Calculated properties

An interstitial H atom adjacent to an interstitial H atom in rutile (titanium(IV) oxide) (charge +1, spin 1/2, about C1 symmetry, nucleus: O with 3 Ti at 1.89 to 2.04 Å and 1 H at 2.01 Å, 2.04 Å from the atom with the most spin) was studied in r2SCAN on HSE06 geometries (remark: this charge is never the stable one; in a test radical the isotropic part was over 25% off the all-electron value), where its ¹⁷O A_iso equals 3.60 MHz and its electron–nuclear dipolar coupling constant T for ¹⁷O (A∥ = A_iso + 2T) equals -1.99 MHz.
Within PBEsol on HSE06 geometries, N on O's site next to N on O's site in bixbyite In2O3 (Ia-3) (charge +1, spin 1/2, about C2 symmetry, nucleus: O with 4 In at 2.13 to 2.24 Å, 2.77 Å from the atom with the most spin, mean of 2 alike) is found to have a ¹⁷O A_iso of -15.4 MHz, an electron–nuclear dipolar coupling constant T for ¹⁷O (A∥ = A_iso + 2T) of -4.83 MHz, a ¹⁷O quadrupole coupling constant of 1.73 MHz and a net spin within the atom's Voronoi cell of 0.031 electrons.
Al on Hf's site next to N on O's site in monoclinic HfO2 (P21/c) (charge -1, spin 1/2, on the O site with 3 Hf at a mean 2.08 Å, about C1 symmetry, nucleus: O with 3 Hf at 2.03 to 2.14 Å, 2.95 Å from the atom with the most spin) was studied in DFT-HSE06 (remark: this charge is never the stable one), where its ¹⁷O A_iso equals -5.22 MHz, its electron–nuclear dipolar coupling constant T for ¹⁷O (A∥ = A_iso + 2T) equals -3.55 MHz, its ¹⁷O quadrupole coupling constant equals -0.65 MHz, its asymmetry parameter of the electric-field-gradient (EFG) tensor equals 0.79, its net spin within the atom's Voronoi cell equals 0.021 electrons and its atomic s spin population ρ_s (PAW sphere) equals 0.001 electrons.
N incorporated on the O sublattice adjacent to N incorporated on the O sublattice in monoclinic indium gallium zinc oxide (P2/m) (Ga and Zn ordered in rows, charge +3, spin 1/2, on the O site with 2 Ga and 2 Zn at a mean 1.99 Å and the O site with 1 Ga and 3 In at a mean 2.15 Å, about Cs symmetry, nucleus: O with 2 Ga at 1.83 to 1.89 Å and 2 Zn at 2.12 to 2.13 Å, 4.02 Å from the atom with the most spin) was studied in r2SCAN on HSE06 geometries (remark: in a test radical the isotropic part was over 25% off the all-electron value), where its ¹⁷O A_iso equals -5.64 MHz and its electron–nuclear dipolar coupling constant T for ¹⁷O (A∥ = A_iso + 2T) equals -3.14 MHz.